DFT results

- La₂RhAuC (space group P4/mmm): GGA-PBEsol volume 21 Å³ per atom